Simulation summary

r²SCAN predicts that W at the coincidence interface of Ir(111) with N-terminated wurtzite AlN(000-1) (substituting on the most open Ir site, one solute atom per 0.77 nm², matched at 4:3 surface cells, rotated by 30°, AlN strained by 1% and 1%) (remark: not checked against measurements; an idealized interface, with no sites tried inside the AlN) has a solute segregation energy, referenced to a substitutional site in bulk Ir (negative values favour segregation) of 0.25 eV. RPBE predicts that Si solute atom at a CSL interface of Ir(111) and Ti(0001) (1 solute per 1.02 nm², 16:13 surface unit cell match, twist angle 13.9°, Ti strain 2.7% and 2.7%) (remark: not checked against measurements; an idealized interface, with no sites tried inside the Ti; the interface's composition is only metastable; a lower structure may exist) has an E_seg at the most favorable segregation site, relative to a substitutional site in bulk Ir (negative if bound) of -0.22 eV. r²SCAN predicts that Ir (fcc) sigma-9 (114)[11̄0] symmetric tilt boundary containing Ta (solute swapped for an Ir atom 0.6 Å from the plane of the boundary, one per 1.25 nm² of boundary area) (remark: this method missed its lab check) has a solute segregation energy, referenced to a substitutional site in bulk Ir (negative values favour segregation) of -0.32 eV. r²SCAN predicts that oxygen at the coincidence-lattice interface of iridium (111) with the nitrogen-terminated (111) face of TiN (solute coverage 1 atom per 1.02 nm², 16:13 coincidence cell, 13.9° rotation, TiN strained 0.8% and 0.8%) (remark: not checked against measurements; an idealized interface, with no sites tried inside the TiN) has an E_seg at the most favorable segregation site, relative to a substitutional site in bulk Ir (negative if bound) of -2.56 eV. RPBE gives Mn at the coincidence interface of Ir(111) with cubic (3C) SiC(111) terminated by Si (solute coverage 1 atom per 0.77 nm², 4:3 coincidence cell, 30° rotation, SiC strained 1.9% and 1.9%) (remark: not checked against measurements; an idealized interface, with no sites tried inside the SiC) an E_seg at the most favorable segregation site, relative to a substitutional site in bulk Ir (negative if bound) of -0.24 eV. RPBE gives germanium at the coincidence-lattice interface of iridium (111) with the oxygen-terminated (0001) face of α-quartz SiO₂ (solute coverage 1 atom per 0.83 nm², 13:4 coincidence cell, 13.9° rotation, SiO₂ strained -0.4% and -0.4%) (remark: not checked against measurements; an idealized interface, with no sites tried inside the SiO2; the partner has distorted; may depend strongly on the coverage) an E_seg at the most favorable segregation site, relative to a substitutional site in bulk Ir (negative if bound) of -1.62 eV. GGA-PBEsol predicts that Mn at the coincidence interface of Ir(111) with Al-terminated α-Al2O3(0001) (one solute atom per 0.77 nm², matched at 3:1 surface cells, rotated by 30°, Al2O3 strained by -1.1% and -1.1%) (remark: not checked against measurements; an idealized interface, with no sites tried inside the Al2O3; the cell's two interfaces act on each other across the thin layer) has an E_seg at the most favorable segregation site, relative to a substitutional site in bulk Ir (negative if bound) of -0.32 eV. r²SCAN gives S segregant at the N-terminated Ir(111)/WC-type TaN(0001) coincidence interface (solute coverage 1 atom per 1.02 nm², 16:13 coincidence cell, 13.9° rotation, TaN strained 2.7% and 2.7%) (remark: not checked against measurements; an idealized interface, with no sites tried inside the TaN) an E_seg at the most favorable segregation site, relative to a substitutional site in bulk Ir (negative if bound) of -2.50 eV.